DFT results

Task: estimate the B3LYP-D4/C-PCM result for the third transition state in the aqueous cleavage of the Si-B bond of SiF3-BH3⁻ (a cluster model of boron-doped silicon) by water (3 further explicit waters, in pure water, associative path; at this point: Si-B breaks).
Answer: length of the Si–B bond to the leaving group 2.498 angstrom and imaginary frequency magnitude 122 1/cm